## bare TiC(100), etch step CCl4(g) → CCl3 (on 2 Ti) + Cl (on 1 Ti), where the CCl3 is held only through its Cl, with no bond from its C to the surface (CCl4 breaking its C-Cl bond), 1.21 nm² cell
r2SCAN+rVV10 results
Cl-C separation at the saddle point (bond broken in the reaction): 2.34 Å
minimum possible magnitude of the TS imaginary frequency: 188 1/cm

## rutile-structured SnO2 (110) surface without adsorbates, etch step CCl4(g) → CCl3 (near the surface, with no covalent bond to it) + Cl (on 1 Sn), where the CCl3 is held as a cation (CCl4 breaking its C-Cl bond), A_cell = 1.29 nm²
r2SCAN+rVV10 results
remark: sensitive to the slab's thickness
scissile Cl–C bond length in the transition structure: 2.67 Å